First-principles data

Task: estimate the vdW-DF2 result for ZrIr2Si (Cmcm) (remark: doubtful: it includes the strain energy of another functional's geometry).
Answer: E_form -0.73 eV per atom